DFT results

a-Ga-Zn-O (cation ratio Ga:Zn = 5:1), O atom (neighbours Ga at 1.85 Å (which has 4 O), Ga at 2.02 Å (4 O), Ga at 2.06 Å (5 O), Ga at 2.13 Å (6 O)), defect-free, melt-quenched sample 8, broadened by 1 eV, energy scale aligned to the experimental peak of ZnO; LAK with a full core hole on r2SCAN geometries (remark: such values missed their lab check; a learned potential made the glass); O K-edge absorption onset at a cross section of 0.25 Mb: 533.14 eV; E_centroid (O K-edge XAS, 528–548 eV): 538.74 eV; location of the 1st of 3 maxima in the O K-edge absorption cross-section: 534.7 eV; hν at the 2nd of 3 O K-edge absorption maxima: 538.6 eV; E_peak (O K-edge absorption, peak 3 of 3): 542.3 eV
amorphous InGaZnO4 of low density (4.75 g/cm³), O atom (neighbours In at 2.00 Å (which has 5 O), In at 2.07 Å (6 O), In at 2.09 Å (5 O)), defect-free, quenched sample 5, 1 eV broadening, energy scale calibrated to ZnO's measured peak; LAK with a full core hole on r2SCAN geometries (remark: such values missed their lab check; a learned potential made the glass); O K-edge absorption onset at a cross section of 0.25 Mb: 531.53 eV; E_centroid (O K-edge XAS, 528–548 eV): 538.50 eV; location of the 1st of 2 maxima in the O K-edge absorption cross-section: 534.1 eV; hν at the 2nd of 2 O K-edge absorption maxima: 540.1 eV
amorphous In-Ga-Zn oxide (In:Ga:Zn = 4:1:1), O atom (neighbours Ga at 2.01 Å (which has 6 O), In at 2.14 Å (5 O), In at 2.19 Å (6 O)), defect-free, quenched sample 5, rearranged to a lower form, 1 eV broadening, energy scale calibrated to ZnO's measured peak; r2SCAN with a full core hole (remark: such values missed their lab check; a learned potential made the glass); O K-edge absorption onset at a cross section of 0.25 Mb: 530.91 eV; E_centroid (O K-edge XAS, 528–548 eV): 538.21 eV; location of the 1st of 5 maxima in the O K-edge absorption cross-section: 532.7 eV; hν at the 2nd of 5 O K-edge absorption maxima: 534.4 eV; E_peak (O K-edge absorption, peak 3 of 5): 536.3 eV; O K-edge XAS peak position (4th of 5 peaks): 539.7 eV
a-In–Ga–Zn–O with cation ratio In:Ga:Zn = 1:3:6, O atom (neighbours Ga at 1.80 Å (which has 4 O), Zn at 1.89 Å (4 O), Zn at 1.95 Å (4 O)), defect-free, melt-quenched sample 8, broadened by 1 eV, energy scale aligned to the experimental peak of ZnO; LAK with a full core hole on r2SCAN geometries (remark: such values missed their lab check; a learned potential made the glass); O K-edge absorption onset at a cross section of 0.25 Mb: 532.23 eV; E_centroid (O K-edge XAS, 528–548 eV): 538.85 eV; location of the 1st of 5 maxima in the O K-edge absorption cross-section: 534.9 eV; hν at the 2nd of 5 O K-edge absorption maxima: 537.7 eV; E_peak (O K-edge absorption, peak 3 of 5): 541.1 eV; O K-edge XAS peak position (4th of 5 peaks): 543.5 eV